Calculated properties

compound	space group	system	theory	remark	result
BaMnAs2O8	C2/m	(100) surface, 8.1 Å film	DFT-PBEsol	not the ground state	ionization energy 6.44 eV
orthorhombic CrPdAs	No. 62	(010) face, 7.5 Å thin film	DFT-r2SCAN	-	net spin moment 1.12 μB per atom